Simulation summary

LAK on r2SCAN geometries gives a Zn atom (bonded to 4 O at 1.93 to 2.03 Å) in amorphous-phase InGaZnO4 (defect-free, quenched sample 5) (remark: such values missed their lab check; a learned potential made the glass) a zinc-67 quadrupolar coupling C_Q of -21.0 MHz.